{"compound": "Tl₃BiF₆", "space_group": "C2/m", "method": "r²SCAN shifted to the HSE06 gap with spin–orbit coupling", "n(589 nm) at 19° from c": 1.90, "n (E ∥ b, λ = 589 nm)": 1.92, "589 nm refractive index along an indicatrix axis inclined at 54° to a": 1.93}
{"compound": "LaCo₅", "space_group": "Cmmm", "method": "r2SCAN", "E_above_hull [meV atom⁻¹]": 66, "cohesive energy [eV/atom]": 4.55, "crystal density [g/cm3]": 8.11, "expt.": "LaCo5 (CaCu5 type, P6/mmm): density = 8.05 g/cm³"}
{"compound": "Ti₃Mn₂Pd", "space_group": "P4/mmm", "method": "r2SCAN", "density of electronic states at εF [per eV per atom]": 0.25}
{"compound": "K2CuCrSe4", "space_group": "Fddd", "method": "r²SCAN+rVV10", "closest Cr–Se contact distance [Å]": 2.28, "closest Cu–Se contact distance [Å]": 2.39, "closest K–Se contact distance [Å]": 3.35}